{"formula": "clean Si(001)-2×1 with −1.5% in-plane biaxial strain", "case": "neutral Bi atom on Si's site, surface cell area 2.29 nm²", "xc": "RPBE//r²SCAN+rVV10", "remark": "r2SCAN+rVV10 missed its lab check; may include the trapping of the dopant's carrier; the reference's carrier lies at the surface, so it depends on that one's depth", "segregation energy from layer 9 to the surface layer, negative if favorable [eV]": -2.32, "layer-9-to-layer-2 segregation energy, negative values favour segregation [eV]": -0.72, "ΔE_seg (L9 → L3, trough site between dimer rows), <0 favourable [eV]": -0.46, "energy change on moving the atom from the ninth to the third layer, beneath a dimer row [eV]": -0.23, "E_seg(9→4), inter-row site, negative = favourable [eV]": -0.41, "E_seg(9→4), site below a dimer row, negative = favourable [eV]": -0.21}